Simulation summary

- α-cristobalite SiO2(101) with 2.4 OSiMe3 and 2.4 OH per nm², C atom (in C2H4O; bonded to H, O and C, and to C of the surface) of reacted MeCHO (turned into C3H7O (with CH3 from the slab, on Si)), coverage 0.61 per nm²: HSE06 ΔSCF on r²SCAN+rVV10 geometries (remark: not checked against measurements; one of several forms of this termination; other products may be lower) core-level C 1s binding-energy shift (relative to C bonded to H, O and C in gaseous MeCHO) -2.48 eV